Calculated properties

When a free-standing (001) film of 10 cation layers cut from rutile (P42/mnm) TiO2 (2×2 cell, with 8 HF taken up on each face per 84 Å² cell) is calculated with r2SCAN+rVV10 (remark: not checked against measurements; sensitive to the arrangement of H), the mean bond length of F bound to 1 cation (at the face with the higher vacuum level) is 1.82 Å, the mean Bader charge of F bound to 1 cation (at the face with the higher vacuum level) is -0.66 e, the mean bond length of fluorine with 2 cation neighbours on the face of higher vacuum level E_vac is 2.00 Å, the average partial charge (Bader) of F with cation coordination number 2 at the higher-vacuum-level termination is -0.75 e, the mean bond length of oxygen with 2 cation neighbours on the face of higher vacuum level E_vac is 1.83 Å and the average partial charge (Bader) of O with cation coordination number 2 at the higher-vacuum-level termination is -1.09 e.